We ran PBEsol+D3(BJ) on monoclinic HgSb2S4 (space group No. 12) (remark: doubtful: it includes the strain energy of another functional's geometry) and found that its E_form is -0.34 eV atom⁻¹.
We ran AM05 on trigonal GaAlNAs (space group No. 156) (remark: doubtful: it includes the strain energy of another functional's geometry) and found that its E_form is -0.31 eV atom⁻¹.
When trigonal SrMg2P2 (space group No. 164) is calculated with AM05, the E_form is -0.96 eV atom⁻¹.
When orthorhombic Ga2AlP2As (space group No. 44) is calculated with PET-OMAD-S (machine-learned potential), the E_form is -0.41 eV atom⁻¹.
When orthorhombic BaCaCu4Si4 (space group No. 65) is calculated with HSE06 hybrid DFT, the E_form is -0.28 eV atom⁻¹.
When cubic HfPdAgZn (space group No. 216) is calculated with vdW-DF-cx, the E_form is -0.35 eV atom⁻¹.
When tetragonal Hf4AgCu (space group No. 123) is calculated with SevenNet-0 (machine-learned potential), the E_form is -0.14 eV atom⁻¹.
We ran SevenNet-0 (machine-learned potential) on tetragonal Ca2Li2SeTeF2 (space group No. 99) and found that its E_form is -2.31 eV atom⁻¹.
When tetragonal HfPt2Cu (space group No. 139) is calculated with HSE06 hybrid DFT, the E_form is -1.00 eV atom⁻¹.
When tetragonal TiTaO4 (space group No. 109) is calculated with optB86b-vdW (remark: doubtful: it includes the strain energy of another functional's geometry), the E_form is -3.08 eV atom⁻¹.
We ran MS0 on Pt5Zn3 (space group R-3m) and found that its E_form is -0.41 eV atom⁻¹.
We ran r2SCAN meta-GGA on LaSc3N4 (space group P4/mmm) and found that its E_form is -1.83 eV atom⁻¹.